Calculated properties

1. 4H-SiC, phosphorus incorporated on the carbon sublattice (site 2 of 2), 1-in-16 replacement: PET-MAD-S 1.6+D3(BJ) (machine-learned potential) substitution energy 1.8 eV
2. Sb2AsS2 (C2/m), Ni substituting for Sb (3-fold site), 1 in 12: rVV10 (remark: doubtful: the moment doesn't fit the electron count, so bands are partly filled on this k-mesh) density of states within about 0.4 eV of the Fermi level 0.177 states/eV per atom, spin polarisation near the Fermi level 2.70 %, net spin moment of the cell 0.728 μB, largest spin moment on one atom 0.305 μB
3. hexagonal GaZr4C2P (P-6m2), zinc incorporated on the gallium sublattice, 1-in-4 replacement: PBEsol substitution energy 1.1 eV
4. monoclinic Sn3Si3CGe5 (Cm), bismuth incorporated on the germanium sublattice (site 1 of 5), 1-in-15 replacement: LDA density of states within about 0.4 eV of the Fermi level 0.145 states/eV per atom
5. Cs2Se (Fdd2), (010) surface, 4.8 Å film: HISS theoretical smallest direct gap 2.781 eV
6. cubic BiNiSe (P213), neutral selenium antisite on the bismuth site, periodic cell with 24 atoms: LDA density of states within about 0.4 eV of the Fermi level 0.542 states/eV per atom
7. rhombohedral WZnMg2O6 (R3), gallium incorporated on the magnesium sublattice (site 2 of 2), 1-in-8 replacement: PBEsol (remark: doubtful: the cell isn't fully relaxed) substitution energy 3.3 eV
8. tetragonal Bi2CuU(100) surface (P4/nmm), 6.8 Å thick: LDA (remark: not the ground state) work function 4.0 eV